Computed values

Cd6Se3STe2 (C2) was studied in LDA (remark: doubtful: it includes the strain energy of another functional's geometry), where its E_mix (ref. Cd3Se2Te and Cd3S2Te, both I-4m2) equals 1.021 meV per atom.